DFT results

When an O atom (bonded to 1 In and 2 Ga; 3.89 Å from the defect) at an O vacancy holding one H (charge +1; as H on metal; the missing O was bonded to 3 In and 1 Zn; nearest metals In at 1.8 Å, In at 2.5 Å, In at 2.8 Å, In at 2.9 Å and Zn at 3.0 Å) in low-density amorphous structure of InGaZnO4 at 5.53 grams per cubic centimetre is calculated with LAK on r²SCAN geometries (remark: such values missed their lab check; a learned potential made the glass), the ¹⁷O QCC (C_Q) is 5.72 MHz.